Simulation summary

At the LDA level, ZrAu2Al [P63/mmc] (-1.6% biaxial strain in the (0001) plane) shows a calculated VBM–CBM gap of 0.0 eV.
At the HSE06 level, tetragonal Zn4SSe2Te [P-4m2, no. 115] shows a calculated VBM–CBM gap of 2.2 eV.
At the DD-r2SCANH level, AlGaTe2 [Cm] (-1.5% biaxial strain in the (001) plane) shows a calculated VBM–CBM gap of 1.8 eV.
According to LDA, Mn2C [I4/mcm] (on the lattice of Mn2B) has a calculated VBM–CBM gap of 0.0 eV.
According to r2SCAN, tetragonal IrMn8 [I4/mmm, no. 139] (remark: not the ground state; doubtful) has a calculated VBM–CBM gap of 0.0 eV.
According to r2SCAN, tetragonal LaRuCoSi2 [I-4m2, no. 119] has a calculated VBM–CBM gap of 0.0 eV.
According to PBEsol, tetragonal Ba2HfTaO6 [P4/mmm, no. 123] (+1% isotropic strain within the (110) plane) has a calculated VBM–CBM gap of 0.0 eV.
At the LDA level, monoclinic FeMnO3 [P2_1/m, no. 11] shows a calculated VBM–CBM gap of 0.0 eV.
According to M11, cubic Au2Se [Pn-3m, no. 224] has a calculated VBM–CBM gap of 7.9 eV.
According to HSE06, rock-salt yttrium nitride (+1.12% shear, axes [001] and [110]) has a calculated VBM–CBM gap of 1.1 eV. In experiments on unstrained YN (Fm-3m), the band gap is 1.5 eV.
At the PBEsol level, tetragonal CoPt2 [I4/mmm, no. 139] (+1% isotropic strain within the (001) plane) shows a calculated VBM–CBM gap of 0.0 eV.
At the HSE06 level, MgCu2SiSSe3 [Cm] (Cm order with 50% unlike pairs) shows a calculated VBM–CBM gap of 2.0 eV.